Formula	Space group	Functional	Result
NiPtO4	Cmmm	r2SCAN+U	electrons per atom (filled shells, Ni 3d) 8.1; band centre from the Fermi level (filled shells, Ni 3d) -3.22 eV; electrons per atom (filled shells, Pt 5d) 7.2; band centre from the Fermi level (filled shells, Pt 5d) -5.07 eV; electrons per atom (filled shells, O 2p) 4.9; band centre from the Fermi level (filled shells, O 2p) -3.67 eV
Ag5SbS6	C2/m	r²SCAN	electrons per atom (filled shells, Ag 4d) 9.7; band centre from the Fermi level (filled shells, Ag 4d) -3.84 eV; electrons per atom (filled shells, Sb 5s) 1.5; band centre from the Fermi level (filled shells, Sb 5s) -10.49 eV; electrons per atom (filled shells, Sb 5p) 2.4; electrons per atom (filled shells, S 3p) 4.7